DFT results

Formula & Symmetry & Theory & Average electron effective mass [m_0] \\
\hline
NaO5UV & No. 15 & r²SCAN+U & 5.40 \\
Ba(OH)Cl·4H2O & P-1 & r²SCAN+rVV10 & 0.53 \\
BrF5Rb6 & No. 12 & r²SCAN+rVV10 & 0.46 \\
Ca2Cl8PbV & No. 10 & r²SCAN+U+rVV10 & 3.80 \\